Simulation summary

LaZr3N4 (Cmmm) / PBEsol / lowest optical phonon at the zone centre (negative if imaginary) 107.2 cm⁻¹ / electron-phonon coupling constant λ 0.614 / electrons' mean free path at 300 K 5.798 nm